When Y4N3 in Pm-3m is calculated with r²SCAN, the room-temperature resistivity is 38.6 micro-ohm cm.
When IrPdGeSi in Pmn2_1 is calculated with PBEsol, the room-temperature resistivity is 40.2 micro-ohm cm.